With r2SCAN meta-GGA, we obtain for a neutral Sc vacancy defect (v_Sc) (12-fold site) in Sc-Pd-Au compound Sc5Pd2Au (space group I4/mcm, tetragonal) (vs. pure elements, 32 atoms/cell) a defect formation enthalpy ΔH_f of 2.13 eV. Calculations on a neutral N vacancy (next to 4 Ge) in HfGe4SiN8 (space group R3m) (28-atom cell, from the pure elements) with optB88-vdW (remark: doubtful: it includes the strain energy of another functional's geometry) yield a defect formation enthalpy ΔH_f of 2.58 eV.